{"compound": "FeSi-type PdAl(110) slab", "system": "13.7 Å thin film", "method": "MACE-MPA-0 (machine-learned potential)", "surface energy per unit area [J/m^2]": 1.6}
{"compound": "AgCu6", "space_group": "Immm", "system": "(110) surface, 10.5 Å film", "method": "EAM (force field)", "surface energy per unit area [J/m^2]": 1.4}
{"compound": "NbSe4", "space_group": "P4/mcc", "system": "(100) surface, 17.6 Å film", "method": "r²SCAN", "remark": "doubtful: it includes the strain energy of another functional's geometry", "surface energy per unit area [J/m^2]": 0.1}
{"compound": "MnAuZn2", "space_group": "I-4m2", "system": "(100) surface, 4.0 Å film", "method": "HSE12s", "remark": "doubtful: it includes the strain energy of another functional's geometry", "surface energy per unit area [J/m^2]": 1.0}
{"compound": "CaY2Se4", "space_group": "Imma", "system": "(110) surface, 8.7 Å film", "method": "LDA", "remark": "doubtful: it includes the strain energy of another functional's geometry", "surface energy per unit area [J/m^2]": 0.6}
{"compound": "Bi1 Hf1 Ti1(010) slab", "space_group": "#62", "system": "7.6 Å thin film", "method": "PET-OMAD-S (machine-learned potential)", "surface energy per unit area [J/m^2]": 1.5}
{"compound": "Ni1 Pd2 Sc4 Zn1(11-20) slab", "space_group": "#166", "system": "6.9 Å thin film", "method": "r²SCAN", "surface energy per unit area [J/m^2]": 1.3}
{"compound": "Ga2 Ta3 Zr1(110) slab", "space_group": "#42", "system": "4.5 Å thin film", "method": "PET-OMAD-S (machine-learned potential)", "surface energy per unit area [J/m^2]": 2.0}
{"compound": "rock-salt InAs", "space_group": "Fm-3m", "system": "(110) surface, 16.0 Å film", "measured": "InAs (F-43m): surface energy 0.43 J/m² (single crystal, (110) face, indentation)", "method": "PET-MAD-S 1.6 (machine-learned potential)", "surface energy per unit area [J/m^2]": 0.6}
{"compound": "magnesium orthogermanate(110) slab", "space_group": "#55", "system": "8.9 Å thin film", "method": "HSE06", "surface energy per unit area [J/m^2]": 1.8}
{"compound": "In2 O1 Ti6(10-10) slab", "space_group": "#164", "system": "15.2 Å thin film", "method": "HSE06", "remark": "doubtful: it includes the strain energy of another functional's geometry", "surface energy per unit area [J/m^2]": 1.8}
{"compound": "Mo2 V3 W3(010) slab", "space_group": "#71", "system": "6.5 Å thin film", "method": "r²SCAN", "surface energy per unit area [J/m^2]": 3.3}
{"compound": "Ir1 Rh1 Ti4(101) slab", "space_group": "#123", "system": "8.7 Å thin film", "method": "LDA", "remark": "doubtful: it includes the strain energy of another functional's geometry", "surface energy per unit area [J/m^2]": 2.7}
{"compound": "Y3Pd2Al", "space_group": "P4/mmm", "system": "(110) surface, 9.8 Å film", "method": "PBEsol", "surface energy per unit area [J/m^2]": 1.2}
{"compound": "Al1 Ba1 Si2 Zn1(100) slab", "space_group": "#119", "system": "8.9 Å thin film", "method": "HSE06", "remark": "doubtful: it includes the strain energy of another functional's geometry", "surface energy per unit area [J/m^2]": 0.7}
{"compound": "Cr4 Mo3 V2(10-10) slab", "space_group": "#164", "system": "14.5 Å thin film", "method": "r²SCAN", "surface energy per unit area [J/m^2]": 3.4}
{"compound": "Fe2Co", "space_group": "I4/mmm", "system": "(110) surface, 7.9 Å film", "method": "r²SCAN", "surface energy per unit area [J/m^2]": 2.7}
{"compound": "Al1 As5 Ga2 In2(100) slab", "space_group": "#119", "system": "4.1 Å thin film", "method": "r2SCAN+SOC", "remark": "doubtful: it includes the strain energy of another functional's geometry", "surface energy per unit area [J/m^2]": 0.5}
{"compound": "SrMg2As2", "space_group": "P-3m1", "system": "(11-20) surface, 8.8 Å film", "method": "HSE06", "surface energy per unit area [J/m^2]": 0.8}
{"compound": "Ag1 La3 Mg2(110) slab", "space_group": "#123", "system": "11.0 Å thin film", "method": "PET-OMAD-S (machine-learned potential)", "surface energy per unit area [J/m^2]": 0.7}
{"compound": "Ba1 Cd2(110) slab", "space_group": "#74", "system": "11.0 Å thin film", "method": "r²SCAN", "surface energy per unit area [J/m^2]": 0.6}
{"compound": "Al1 Fe3 Ga1(10-11) slab", "space_group": "#166", "system": "12.5 Å thin film", "method": "r²SCAN", "remark": "doubtful", "surface energy per unit area [J/m^2]": 1.8}
{"compound": "Ag4 Cu1 Zn5(110) slab", "space_group": "#123", "system": "6.3 Å thin film", "method": "HISS", "remark": "doubtful: it includes the strain energy of another functional's geometry", "surface energy per unit area [J/m^2]": 1.1}
{"compound": "Au5 In1 Pd6(001) slab", "space_group": "#71", "system": "18.7 Å thin film", "method": "PET-OMat-S (machine-learned potential)", "surface energy per unit area [J/m^2]": 1.1}
{"compound": "ordered Ta0.5Nb0.5W3(100) slab", "space_group": "#44", "system": "7.9 Å thin film", "method": "HSE06", "remark": "doubtful: it includes the strain energy of another functional's geometry", "surface energy per unit area [J/m^2]": 4.2}
{"compound": "Ag1 Ca1 Ga1 Mg1(110) slab", "space_group": "#216", "system": "12.2 Å thin film", "method": "r²SCAN", "surface energy per unit area [J/m^2]": 0.7}
{"compound": "Mo7 W5(100) slab", "space_group": "#12", "system": "6.7 Å thin film", "method": "r²SCAN", "surface energy per unit area [J/m^2]": 3.3}
{"compound": "I1 N3 Rb2(100) slab", "space_group": "#127", "system": "15.5 Å thin film", "method": "MS1", "remark": "doubtful: it includes the strain energy of another functional's geometry", "surface energy per unit area [J/m^2]": 0.2}
{"compound": "Cu4 Ni4 Pt1(100) slab", "space_group": "#139", "system": "11.4 Å thin film", "method": "MACE-MPA-0 (machine-learned potential)", "surface energy per unit area [J/m^2]": 2.0}
{"compound": "TlCO2H", "space_group": "Pnna", "system": "(001) surface, 5.8 Å film", "method": "HSE06", "surface energy per unit area [J/m^2]": 0.2}
{"compound": "LiCaSb", "space_group": "Pnma", "system": "(001) surface, 12.3 Å film", "method": "LDA", "surface energy per unit area [J/m^2]": 0.9}
{"compound": "Cu1 La3 O6(110) slab", "space_group": "#10", "system": "12.6 Å thin film", "method": "LDA", "remark": "doubtful: it includes the strain energy of another functional's geometry", "surface energy per unit area [J/m^2]": 0.9}